At the a collision-limit estimate on r2SCAN-D4//PBE0-D3(BJ) with Lindemann falloff level, the gas-phase reaction Co(CH2CHCH2)(CO)3 → Co(CH2CHCH2)(CO)2 + CO (remark: not checked against measurements) shows a log10 of the upper limit to the rate constant in s⁻¹ at 300 °C in 100 Pa of N2 of 4.9.

According to a collision-limit estimate on ωB97M(2)//PBE0-D3(BJ) with Lindemann falloff, the gas-phase reaction WO3 → WO2 + O (remark: not checked against measurements; the products need a change of spin) has a log10 of the upper limit to the rate constant in s⁻¹ at 300 °C in 100 Pa of N2 of -40.3.

At the a collision-limit estimate on PBE0-D3(BJ) with Lindemann falloff level, the gas-phase reaction AlH(N(CH3)2)2 → Al(N(CH3)2)2 + H (remark: not checked against measurements) shows a log10 of the upper limit to the rate constant in s⁻¹ at 300 °C in 100 Pa of N2 of -14.7.

At the a collision-limit estimate on CCSD(T)//PBE0-D3(BJ) with Lindemann falloff level, the gas-phase reaction Al(acac)Cl2 → AlCl2 + acac (acac: acetylacetonate) (remark: not checked against measurements) shows a log10 of the upper limit to the rate constant in s⁻¹ at 300 °C in 100 Pa of N2 of -32.3.

According to a collision-limit estimate on ωB97M(2)//PBE0-D3(BJ) with Lindemann falloff, the gas-phase reaction AlH2Cp → AlH2 + Cp (remark: not checked against measurements) has a log10 of the upper limit to the rate constant in s⁻¹ at 300 °C in 100 Pa of N2 of -12.5.

At the a collision-limit estimate on ωB97M(2)//PBE0-D3(BJ) with Lindemann falloff level, the gas-phase reaction CH3CH(CH3)NCHCHNC(CH2)CH3 → CH3C(CH2)NCHCHNC(CH3)CH3 + H (remark: not checked against measurements) shows a log10 of the upper limit to the rate constant in s⁻¹ at 300 °C in 100 Pa of N2 of -13.3.

According to a collision-limit estimate on PBE0-D3(BJ) with Lindemann falloff, the gas-phase reaction AlCpI2 → AlCpI + I (remark: not checked against measurements) has a log10 of the upper limit to the rate constant in s⁻¹ at 300 °C in 100 Pa of N2 of -10.9.

According to a collision-limit estimate on CCSD(T)//PBE0-D3(BJ) with Lindemann falloff, the gas-phase reaction Mo((CH3)3CN)2Cl2 → Mo((CH3)3CN)2Cl + Cl (remark: not checked against measurements) has a log10 of the upper limit to the rate constant in s⁻¹ at 300 °C in 100 Pa of N2 of -18.9.

At the a collision-limit estimate on r2SCAN-D4//PBE0-D3(BJ) with Lindemann falloff level, the gas-phase reaction cyclo[CH(CH3)CH2CH2CH2CH2CH2] → cyclo[C(CH3)CH2CH2CH2CH2CH2] + H (remark: not checked against measurements) shows a log10 of the upper limit to the rate constant in s⁻¹ at 300 °C in 100 Pa of N2 of -17.0.

At the a collision-limit estimate on CCSD(T)//PBE0-D3(BJ) with Lindemann falloff level, the gas-phase reaction MoF6 → MoF5 + F (remark: not checked against measurements) shows a log10 of the upper limit to the rate constant in s⁻¹ at 300 °C in 100 Pa of N2 of -13.2.

At the transition-state theory on CCSD(T)//PBE0-D3(BJ) with Lindemann falloff level, the gas-phase reaction Al(CH3CH(CH2)CH3)2(EtCp) → Al(CH3CH(CH2)CH3)(EtCp)(CH3) + CH3CHCH2 (remark: the same calculation in ωB97M-V missed its lab check on main-group rates; a bond opens before this saddle, over an unknown barrier) shows a log10 of the upper limit to the rate constant in s⁻¹ at 300 °C in 100 Pa of N2 of -3.9.

At the a collision-limit estimate on ωB97M-V//PBE0-D3(BJ) with Lindemann falloff level, the gas-phase reaction CHCCHCHCCH → CHCCHCHCC + H (remark: not checked against measurements) shows a log10 of the upper limit to the rate constant in s⁻¹ at 300 °C in 100 Pa of N2 of -30.6.

At the a collision-limit estimate on PBE0-D3(BJ) with Lindemann falloff level, the gas-phase reaction Al(C2H5)2(dmap) → Al(C2H5)2 + dmap (dmap: 1-dimethylamino-2-propoxide) (remark: not checked against measurements) shows a log10 of the upper limit to the rate constant in s⁻¹ at 300 °C in 100 Pa of N2 of -27.4.

At the a collision-limit estimate on ωB97M-V//PBE0-D3(BJ) with Lindemann falloff level, the gas-phase reaction SiF3I → SiF3 + I (remark: not checked against measurements) shows a log10 of the upper limit to the rate constant in s⁻¹ at 300 °C in 100 Pa of N2 of -14.4.

According to a collision-limit estimate on ωB97M(2)//PBE0-D3(BJ) with Lindemann falloff, the gas-phase reaction NbI3 → NbI2 + I (remark: not checked against measurements) has a log10 of the upper limit to the rate constant in s⁻¹ at 300 °C in 100 Pa of N2 of -12.6.

At the a collision-limit estimate on ωB97M(2)//PBE0-D3(BJ) with Lindemann falloff level, the gas-phase reaction Co(EtCp)2 → Co(cyclo[C(CH2)CHCHCHCH])(EtCp) + CH3 (remark: not checked against measurements; far from the other functionals; a ground state's spin is unsure) shows a log10 of the upper limit to the rate constant in s⁻¹ at 300 °C in 100 Pa of N2 of 1.6.

According to a collision-limit estimate on ωB97M-V//PBE0-D3(BJ) with Lindemann falloff, the gas-phase reaction NHNH → NHN + H (remark: not checked against measurements) has a log10 of the upper limit to the rate constant in s⁻¹ at 300 °C in 100 Pa of N2 of -13.5.

At the a collision-limit estimate on PBE0-D3(BJ) with Lindemann falloff level, the gas-phase reaction WCl5 → WCl4 + Cl (remark: not checked against measurements; spin-orbit coupling is treated only roughly) shows a log10 of the upper limit to the rate constant in s⁻¹ at 300 °C in 100 Pa of N2 of -7.7.

According to a collision-limit estimate on r2SCAN-D4//PBE0-D3(BJ) with Lindemann falloff, the gas-phase reaction cyclo[C(O)CH2CHCHCHCHCHCH] → cyclo[C(O)CH2CHCHCHCHCCH] + H (remark: not checked against measurements; a species has a lower, rearranged form) has a log10 of the upper limit to the rate constant in s⁻¹ at 300 °C in 100 Pa of N2 of -17.7.

According to a collision-limit estimate on ωB97M-V//PBE0-D3(BJ) with Lindemann falloff, the gas-phase reaction cyclo[C(CH2CH3)(SiH3)CHCHCHCH] → cyclo[C(SiH3)CHCHCHCH] + C2H5 (remark: not checked against measurements) has a log10 of the upper limit to the rate constant in s⁻¹ at 300 °C in 100 Pa of N2 of -6.0.

According to a collision-limit estimate on PBE0-D3(BJ) with Lindemann falloff, the gas-phase reaction NH3 → NH2 + H (remark: not checked against measurements) has a log10 of the upper limit to the rate constant in s⁻¹ at 300 °C in 100 Pa of N2 of -28.5.

At the a collision-limit estimate on r2SCAN-D4//PBE0-D3(BJ) with Lindemann falloff level, the gas-phase reaction CH3C(CH3)2CH3 → CH3C(CH3)CH3 + CH3 (remark: not checked against measurements) shows a log10 of the upper limit to the rate constant in s⁻¹ at 300 °C in 100 Pa of N2 of -8.6.

According to a collision-limit estimate on PBE0-D3(BJ) with Lindemann falloff, the gas-phase reaction Cu(P(CH3)3)(acac) → Cu(P(CH3)3) + acac (acac: acetylacetonate) (remark: not checked against measurements) has a log10 of the upper limit to the rate constant in s⁻¹ at 300 °C in 100 Pa of N2 of -17.4.

According to a collision-limit estimate on ωB97M(2)//PBE0-D3(BJ) with Lindemann falloff, the gas-phase reaction Al(EtCp)I2 → AlI2 + EtCp (remark: not checked against measurements) has a log10 of the upper limit to the rate constant in s⁻¹ at 300 °C in 100 Pa of N2 of -9.8.